{"formula": "TiSi2", "sg": "Fddd", "case": "randomly placed Pd atoms on Ti sites, 11.9 per 100 lattice sites, or 36% of the Ti sites", "xc": "PBEsol", "d_min(Pd–Pd) [Å]": 2.85, "minimum Pd–Ti nearest-neighbor distance [Å]": 2.94, "minimum Pd–Si nearest-neighbor distance [Å]": 2.37, "d_min(Ti–Ti) [Å]": 3.11, "minimum Ti–Si nearest-neighbor distance [Å]": 2.47, "d_min(Si–Si) [Å]": 2.38}